Calculated properties

When tetragonal Ni-Rh-Zn-In compound NiRh4ZnIn2 (No. 123) is calculated with r²SCAN, the formation energy is -0.35 eV per atom.